Calculated properties

Q: What does r2SCAN+rVV10 give for a neutral P vacancy in SrBe2P2 (I4/mmm) (25-atom cell)?
A: The computed widest gap near the Fermi level is 0.880 eV and the computed gap between filled and empty levels is 0.000 eV.

Task: estimate the r2SCAN meta-GGA result for hexagonal perovskite Ba3LaRu2O9.
Answer: computed gap between filled and empty levels 0.000 eV

Q: What does HSE06 hybrid DFT give for neutral antisite Cu on the In sublattice in Y3Cu2In3 (P31m) (24-atom simulation cell)?
A: The density of states within about 0.4 eV of the Fermi level is 0.533 states/eV per atom.

Q: What does HSE06 hybrid DFT give for Cd2SSe (I-42d)?
A: The computed band gap is 1.7 eV.

Task: estimate the HSE12s result for a (001)-oriented AlSiP3 surface (Pnma) (12.1 Å thick).
Answer: ionization energy 5.5 eV

Task: estimate the DFT (PBEsol) result for a substitutional As impurity at the Te site (site 5 of 7) in MgCd5HgTe7 (P1) (1 of 14 replaced).
Answer: substitution energy 1.4 eV

Task: estimate the r2SCAN+D3(BJ) result for a 2D form of ZrSn2Se6 (R-3) (number of layers: 3).
Answer: computed smallest direct gap 0.686 eV

Task: estimate the r2SCAN meta-GGA result for Pt3Sn4 (C2/m).
Answer: lattice constant a 12.71 Å, lattice constant b 4.217 Å, lattice constant c 5.653 Å, density 12.04 g/cm³, mean distance to the nearest neighbour 2.692 Å and β of the conventional cell 105.0 °

Task: estimate the HSE06 hybrid DFT result for a substitutional F impurity at the O site in Cs4PtO4 (I4/m) (1 of 16 replaced).
Answer: density of states within about 0.4 eV of the Fermi level 0.271 states/eV per atom

Task: estimate the optB86b-vdW result for CaYS2 (P63/mmc).
Answer: density of states within about 0.4 eV of the Fermi level 0.351 states/eV per atom

Task: estimate the r2SCAN+rVV10 result for a (101)-oriented Co8Al surface (I4/mmm) (9.4 Å thick).
Answer: computed band gap 0.0 eV

Task: estimate the HSE06 hybrid DFT result for a (010)-oriented WMo surface (Amm2) (6.7 Å thick).
Answer: work function 4.9 eV